When CaSc2Te4 in Imma, #74 is calculated with r2SCAN+rVV10, the V_zz(Ca) is -0.97 ×10²¹ V/m², the asymmetry parameter η of the Ca EFG tensor is 0.07, the abs(C_Q) for Ca is 0.952 MHz and the highest ν_NQR(Ca) is 0.204 MHz.

When Sc3CoGa3Sn2 in P-62m is calculated with r2SCAN, the V_zz(Sc) is -0.74 ×10²¹ V/m², the asymmetry parameter η of the Sc EFG tensor is 0.42, the abs(C_Q) for Sc is 3.93 MHz, the highest ν_NQR(Sc) is 0.826 MHz, the V_zz(Co) is 4.35 ×10²¹ V/m² and the asymmetry parameter η of the Co EFG tensor is 0.00.

When Ag4Ga3 in R-3, #148 is calculated with r2SCAN, the ω_p is 5.12 eV, the r.m.s. Fermi speed is 7.79 ×10⁵ m/s, the resistivity–mean free path product (ρλ) is 15.6 ×10⁻¹⁶ Ω m², the minimum plasma energy ħω_p is 4.87 eV, the max. plasma freq. is 5.58 eV and the product of bulk resistivity and mean free path (ρ_0λ) along the optimal axis is 13.0 ×10⁻¹⁶ Ω m².

We ran r2SCAN on SmNi9In2 in P4/mbm and found that its volume is 14 Å³ per atom.

We ran r2SCAN+rVV10 on NaOH in P21/m, #11 and found that its linear pressure coefficient of E_g is 187 meV/GPa, its computed slope of E_g versus the natural logarithm of volume is -5.74 eV, its computed hydrostatic deformation potential of the lowest direct gap (dE/d ln V) is -5.74 eV and its hydrostatic bulk modulus is 30.6 GPa.

We ran r2SCAN on Nb3AsTe3 in P63/m, #176 and found that its 5s-projected electron count per Te site in the occupied bands is 1.7, its centroid of the occupied Te 5s PDOS (E_F = 0) is -11.85 eV, its 5p-projected electron count per Te site in the occupied bands is 4.1 and its centroid of the occupied Te 5p PDOS (E_F = 0) is -3.56 eV.

We ran r2SCAN on Zn2SiS4 in I-42m, #121 and found that its non-SOC r2SCAN band gap is 3.43 eV.

We ran r2SCAN on KAm2NbO6 in C2/m, #12 and found that its nearest-neighbour Nb–O distance is 1.83 Å, its nearest-neighbour Am–O distance is 2.31 Å and its nearest-neighbour K–O distance is 2.59 Å.

We ran r2SCAN on Ta3IrAl2C in Fd-3m, #227 and found that its D(E_F) is 0.31 per eV per atom.

We ran r2SCAN+rVV10 on RbYMgTe3 in Cmcm, #63 and found that its linear pressure coefficient of E_g is -108 meV/GPa, its computed slope of E_g versus the natural logarithm of volume is 2.22 eV, its computed hydrostatic deformation potential of the lowest direct gap (dE/d ln V) is 1.31 eV and its hydrostatic bulk modulus is 20.5 GPa.

We ran r2SCAN on VRuIr6 in P4/mmm, #123 (remark: metallic, and in good metals electrons carry most of the heat) and found that its Wiedemann–Franz electronic thermal conductivity at room temperature is 53 W/m·K, its Pugh ratio (K/G) is 1.55, its v_l is 5.86 km/s, its S-wave velocity V_S is 3.45 km/s, its average speed of sound is 3.82 km/s, its Debye temp. is 473 K and its κ_min is 1.2 W/m·K.

We ran r2SCAN+rVV10 on Cs3AcSb2Te6 in C2/m, #12 and found that its VBM-referenced center of mass of the occupied Sb 5s partial DOS is -8.05 eV, its 5p-projected electron count per Sb site in the occupied bands is 2.6, its 5s-projected electron count per Te site in the occupied bands is 1.8, its VBM-referenced center of mass of the occupied Te 5s partial DOS is -10.02 eV, its 5p-projected electron count per Te site in the occupied bands is 4.7 and its VBM-referenced center of mass of the occupied Te 5p partial DOS is -1.39 eV.

When BaPd2Ge in Pmmn, #59 is calculated with r2SCAN, the E_form is -0.7 eV atom⁻¹.

When LiCaAlH6 in P-31c, #163 is calculated with r2SCAN, the energy separation between the two highest valence bands is 0.72 eV.

We ran r2SCAN on BaNiSn2Ge in I4mm, #107 (remark: metallic, and in good metals electrons carry most of the heat) and found that its Wiedemann–Franz electronic thermal conductivity at room temperature is 28 W/m·K, its Pugh ratio (K/G) is 1.67, its v_l is 4.12 km/s, its S-wave velocity V_S is 2.38 km/s, its average speed of sound is 2.64 km/s, its Debye temp. is 274 K and its κ_min is 0.60 W/m·K.

When C4H4ClCuN2S in P-1, #2 is calculated with r2SCAN+rVV10, the linear pressure coefficient of E_g is -6.3 meV/GPa, the computed slope of E_g versus the natural logarithm of volume is 0.11 eV, the computed hydrostatic deformation potential of the lowest direct gap (dE/d ln V) is 0.27 eV and the hydrostatic bulk modulus is 17.3 GPa.